Computed values

* intermetallic Zr₂Pt₂GaBi(110) surface (space group I-42d, tetragonal), slab thickness = 6.7 Å: r2SCAN+rVV10 work function 4.09 eV
* intermetallic V₄Al₃(100) surface (space group I4/mmm, tetragonal), slab thickness = 4.7 Å: DFT-LDA density of states within about 0.2 eV of the Fermi level 0.779 states/eV per atom
* intermetallic W₆PtNi (space group P4/mmm, tetragonal): DFT (PBEsol) density of states within about 0.4 eV of the Fermi level 0.795 states/eV per atom
* ZnTa₂N₄ (zinc tantalum nitride) (space group Fd-3m, cubic): MACE-MPA-0 (machine-learned potential) volume 12.0 Å³/atom
* Hf₃GeN₂ (space group P6₃/mmc, hexagonal), neutral hafnium-site vacancy (6-fold site), 48 atoms per supercell: r2SCAN meta-GGA mean outward shift of the defect site's first shell of neighbours 0.112 Å, largest shift of a host atom 0.112 Å
* Ba₂Ta₂O₇ (barium tantalum oxide) (space group C2/m, monoclinic), (110) slab, slab thickness = 12.4 Å: MGGAC electron affinity 1.70 eV
* intermetallic W₆Mo(100) surface (space group Fmmm, orthorhombic), slab thickness = 7.9 Å: DFT (PBEsol) density of states within about 0.2 eV of the Fermi level 0.863 states/eV per atom
* Ba₂SnTe₃ (barium tin telluride) (space group P-3m1, trigonal), neutral tin-site vacancy, 24-atom simulation cell, with respect to the elemental phases: MACE-MPA-0 (machine-learned potential) formation energy 1.48 eV